Zr5MoRh4 (110) in P4/mmm, slab thickness = 7.0 Å by r²SCAN+SOC -> γ_surf 1.8 J/m²
V2OH2F2 in C2/c by r²SCAN (remark: doubtful: the cell and its end members may not have kept one structure) -> mixing enthalpy with respect to C2/c V2OF4 and C2/c V2OH4 22.93 meV/atom
MgSnAt4, neutral At vacancy (next to 1 Mg and 2 Sn) in a sheet, 36-atom cell by r²SCAN -> cell spin magnetic moment 1 μB, maximum atom-resolved spin moment 0.235 μB
CsInVCl6 (11-20) in P312, slab thickness = 9.8 Å by HISS (remark: not the ground state; doubtful: the result may owe much to the strain of another method's geometry) -> ionization potential (IP) 6.5 eV
SrYPb6 in Fm-3m by r²SCAN (remark: doubtful) -> DOS within ~0.4 eV of EF 0.425 states/eV per atom
Mo2VSe6 in Cm, neutral point defect Vac_Se (site 5 of 6), 27-site supercell, all Δμ = 0 relative to the elemental phases by MACE-MPA-0 (machine-learned potential) (remark: doubtful: it includes the strain energy of another functional's geometry) -> E_f 2.1 eV
Sn4SbP2 in R-3m by r²SCAN -> unit-cell edge length a 4.106 Å, c 36.40 Å, calculated density 6.173 g/cm3, nearest-neighbor distance averaged over all atoms 2.825 Å, shortest interatomic distance d_min 2.715 Å
ThPo2Br2 (001) in C2/m, slab thickness = 13.5 Å by HSE06 (remark: doubtful: this k-mesh is coarse for a metal) -> electron affinity χ 5.0 eV
V3AsN in Cmcm, (110) surface, 11.7 Å film by optB88-vdW -> work function 3.9 eV
Cu2Al (10-10) in P-3m1, slab thickness = 10.7 Å by PBEsol+D3(BJ) (remark: doubtful: it includes the strain energy of another functional's geometry) -> γ_surf 2.6 J/m²
InSeF in C2/m by rev-vdW-DF2 -> effective mass of electrons 0.23 m_0
CdHgZn3Te5 (010) in Cm, slab thickness = 8.8 Å by r²SCAN -> calculated Eg (direct) 1.795 eV
Fe5NiB6 in Amm2, neutral point defect V_Fe (site 2 of 3), 36-site supercell, all Δμ = 0 relative to the elemental phases by MACE-MPA-0 (machine-learned potential) -> E_f 1.5 eV
SbTeBr in P3m1, 2D slab, 1 ML by r²SCAN+D3(BJ) -> cleavage energy 0.3 J/m²
Lu2Au2Sn in P42/mnm by SevenNet-0 (machine-learned potential) -> V/N 23 Å³/atom
Sc4RhNi2 in R-3m, neutral point defect Ni_i, 28 atoms per supercell by HSE06 -> DOS within ~0.4 eV of EF 0.439 states/eV per atom
BaAg2SiS2Te2 (100) in C2, slab thickness = 10.7 Å by r²SCAN+SOC (remark: doubtful: it includes the strain energy of another functional's geometry) -> γ_surf 0.2 J/m²
ZnGa2Se2S2 in P-42m by PBEsol -> enthalpy of formation -0.7 eV/atom
ZrGa2 in Cmmm, (010) surface, 19.2 Å film by AM05 -> DOS within ~0.2 eV of EF 0.380 states/eV per atom
RhNiAl2 (110) in Fm-3m, slab thickness = 4.1 Å by PET-OMat-S (machine-learned potential) -> γ_surf 1.6 J/m²
Cs2CrF6 in Fm-3m, (110) surface, 9.4 Å film by HSE06 -> calculated band-gap energy 2.9 eV
Ta2AlC MAX phase in P63/mmc, Pb substituting for Ta, 1 in 16 by MS-PBEl -> DOS within ~0.4 eV of EF 0.339 states/eV per atom
MnFeAl2 in Fm-3m by optPBE-vdW -> lowest optical phonon frequency at Γ (imaginary shown as negative) 201.6 cm-1
Ni2Se3 in R-3c by r²SCAN+rVV10 -> calculated band-gap energy 0.0 eV